Task: estimate the r2SCAN with HSE06 band edges result for F on S's site in SrGaAlS4 (P4/nbm).
Answer: unpaired electrons (charge +1) 0.00, unpaired electrons (charge 0) 1 and unpaired electrons (charge -1) 0.00